Calculations on OH adsorbed on amorphous Al2O3 with 7.2 OH per nm² (coverage 0.90 per nm², reacted: OH2 (with H from the surface, on Al)) with rev-vdW-DF2//r2SCAN+rVV10 (remark: not checked against measurements; one small patch, and a learned potential made the glass; the surface is metastable, as it has a lower form; other products may be lower) yield a reactive adsorption energy from the gas (negative if exothermic) of -1.65 eV.
With PBEsol + defect scattering theory, we obtain for an oxygen interstitial (Oᵢ) in TiSi (Pnma) (remark: not checked against measurements; only the initial slope, as a whole at.% may add far less) a residual resistivity in the dilute limit (averaged over directions) of 43.5 μΩ cm per at.%.
With LAK, we obtain for FeSi-type ZrSb (r2SCAN-optimized geometry) a mean Fermi velocity of 5.83 ×10⁵ m/s.
With HSE06 hybrid DFT, we obtain for interstitial Al in zinc-blende InSb (F-43m) (remark: a lower state may be missing; this method missed its lab check) a highest stable charge of 1 e and a lowest stable charge of 0.00 e.